DFT results

- bare Ru(0001), reaction Hf(MeCp)2Me2 → Hf(MeCp)Me2* + MeCp* (Hf(MeCp)2Me2 = dimethylbis(methylcyclopentadienyl)hafnium) at a full inhibitor layer of butanethiol (bound by BuSH → C4H9S* + ½ H2; 5.7 per nm²), less one molecule per cell,, 1.57 nm² cell, gas at 10 Pa: transition-state theory on r²SCAN+rVV10 (remark: not checked against measurements; from a constrained structure, not a true saddle; with estimated vibrations) lg(A/s⁻¹) for the forward reaction of the adsorbed reactant, T = 250 °C 11.8, log10(k/s⁻¹) from the adsorbed state at 250 °C -38.8
- TiN(111), with a full layer of O in the places of the next N, and H on one O in three, reaction Ru(acac)2(CO)2 → Ru(acac)2(CO)* + CO (Ru(acac)2(CO)2 = bis(acetylacetonato)dicarbonylruthenium), 1.62 nm² cell: optB88-vdW//r²SCAN+rVV10 (remark: r2SCAN+rVV10 missed its lab check on barriers; the saddle may be that of another motion) ΔE‡ (from the adsorbed state) 1.80 eV, E_TS − E(separated reactants) 0.57 eV